* AgInGa2 [P4/mmm], substitutional Au impurity at the Ag site, substituted fraction x = 1/8: r²SCAN a-axis length 3.102 Å, unit-cell parameter c 8.152 Å, mean dopant–neighbour distance over the 12 closest atoms 2.920 Å, volume change per atom 0.086 %
* Ti3Cu2Al [P4/mmm], neutral H in an interstitial position, 24-atom supercell: r²SCAN displacement d_max of the most displaced host atom 0.074 Å